Simulation summary

r²SCAN gives the ($\mathrm{Cu_{i}}$–$\mathrm{Zr_{Hf}}$) defect complex in monoclinic HfO$_{2}$ (q = +3) an atoms-in-molecules (AIM) charge of one oxygen atom 3.6 Å from the defect's center of -1.17 e, an atoms-in-molecules (AIM) charge of one oxygen atom 3.7 Å from the defect's center of -1.34 e, an atoms-in-molecules (AIM) charge of one hafnium atom 3.9 Å from the defect's center of 2.61 e, an atoms-in-molecules (AIM) charge of one oxygen atom 4.0 Å from the defect's center of -1.35 e, an atoms-in-molecules (AIM) charge of one oxygen atom 4.1 Å from the defect's center of -1.33 e and an atoms-in-molecules (AIM) charge of one hafnium atom 4.2 Å from the defect's center of 2.67 e.
r2SCAN on r2SCAN+rVV10 geometries gives an O atom (bonded to C and Si) of intact adsorbed Si(OEt)4 on hydroxylated m-ZrO$_{2}$(-111) at a bridging OH coverage of 4.5 nm⁻² (θ = 0.75 nm⁻²) (remark: a bond of the surface opens) a Q$_{Bader}$ of O (ground state) of -1.38 e, a Bader charge on O in the core-hole state, including the charge of the hole of -0.79 e and a ΔN$_{Bader}$ of the adsorbate (core-hole state minus ground state, overestimates charge transfer) of 0.14.